Task: estimate the PBEsol+D3(BJ) result for AuCl3 (P21/c) (+3% shear strain between [001] and [010]).
Answer: computed minimum direct energy gap 1.029 eV

Task: estimate the rVV10 result for TiSn2NbSe8 (P3m1).
Answer: formation energy per atom -0.57 eV atom⁻¹

Q: What does DFT-LDA give for Mg3Y3PtCu2 (P-62m) (at 8 GPa)?
A: The computed band gap is 0.00 eV.

Q: What does r²SCAN give for CrCu2ZnN (P4/mmm, No. 123) (-1.5% (001) biaxial strain)?
A: The computed band gap is 0.00 eV.

Q: What does DFT-LDA give for MnPd5 (Cmmm, No. 65)?
A: The density of states within about 0.2 eV of the Fermi energy is 1.252 states/eV per atom, the spin polarisation in the vicinity of the Fermi level is 20.82 % and the highest spin moment of any atom is 3.608 Bohr magnetons.

Q: What does GW (G0W0 from r2SCAN) give for Mg2CdSnO4 (Imm2, No. 44)?
A: The computed band gap is 1.81 eV.

Q: What does rVV10 give for C8H9NSe (P-1, No. 2) (+0.75% (001) biaxial strain)?
A: The strain energy per atom is 0.018 meV atom⁻¹ and the mean in-plane normal stress in the tension-positive convention is 0.048 GPa.

Q: What does HSE give for Ti3Co2Cu (P4/mmm)?
A: The volume per atom is 13.2 Å³ per atom.

Q: What does r²SCAN give for a 2D sheet of TiReS4?
A: The density of states within about 0.2 eV of the Fermi energy is 0.250 states/eV per atom.

Q: What does AM05 give for Rh4Cu2In2BC (I4/mmm, No. 139) (shear strain of +4.5% between the [110] and [001] directions)?
A: The density of states within about 0.2 eV of the Fermi energy is 0.331 states/eV per atom.

Task: estimate the r²SCAN result for Zr3IrCoNiAl3 (P-62c, No. 190).
Answer: formation energy per atom -0.76 eV atom⁻¹

Task: estimate the v2-sregTM result for ScIrCoSn (F-43m, No. 216).
Answer: density of states within about 0.2 eV of the Fermi energy 0.315 states/eV per atom, Fermi-surface average of v_F 5.273 10⁵ m/s, spin polarisation in the vicinity of the Fermi level 76.62 % and highest spin moment of any atom 1.229 Bohr magnetons

Q: What does LAK give for Hf2Ti2Al3 (P6/mmm, No. 191)?
A: The density of states within about 0.2 eV of the Fermi energy is 0.404 states/eV per atom.

Task: estimate the DFT-LDA result for TiSi3NbC5 (P3m1, No. 156) (remark: doubtful: it includes the strain energy of another functional's geometry).
Answer: formation energy per atom -0.06 eV atom⁻¹

Task: estimate the GGA-PBEsol result for MgHg5S3Te3 (P3m1, No. 156).
Answer: isotropic shear modulus μ (Hill approximation) 12.33 GPa, isotropic Young's modulus in the Voigt–Reuss–Hill (VRH) scheme 34.01 GPa, elastic constant C11 62.94 GPa, elastic constant C12 40.15 GPa, elastic constant C13 33.93 GPa and elastic constant C33 80.70 GPa

Task: estimate the r²SCAN result for cubic perovskite AlBiO3.
Answer: computed band gap 2.10 eV